germanium in No. 227, Ge-site Pb at a perfect (undissociated) screw dislocation, Burgers vector 1/2⟨110⟩, line along ⟨110⟩, core structure: glide set, reconstructed with a double period, one defect per 16.1 Å of line / r²SCAN / d_min(Pb–X) in bulk, X = any neighboring atom, charge state 0 2.64 angstrom / Löwdin charge of Pb in the bulk, charge state 0 0.17 e / relaxation volume in the bulk, charge state 0 15.2 Å^3